Crystal  Space group  Method  Remark  ΔH_mix relative to AuNi5 (Cmmm) and AgNi5 (Cmmm) [meV per atom]
AgAuNi10  No. 12  DFT-LDA  doubtful: it includes the strain energy of another functional's geometry  -1.565